Computed values

At the r2SCAN+D3(BJ) level, the hafnium zirconium niobium sulfide HfZrNbS6 in P3m1, #156 shows a lattice parameter along the a axis of 3.557 Å and a c lattice constant of 17.54 Å.
At the GGA-PBEsol level, the rubidium lithium oxide RbLiO in Pnma, #62 shows a formation energy of -1.4 eV atom⁻¹.
According to PBE+rVV10L, a neutral Hf antisite on the W site (Hf_W) (next to 6 Hf and 6 W) in hafnium tungsten sulfide Hf9W4S in P63/mmc, #194 (calculated in a cell of 28 atoms) has a density of electronic states g(E) within roughly 0.4 eV on either side of the Fermi level of 0.827 states/eV per atom.
According to HSE06@PBE, the (11-20) surface of Zn2SSe in P3m1 (3.9 Å film) has a computed minimum vertical band gap of 4.018 eV.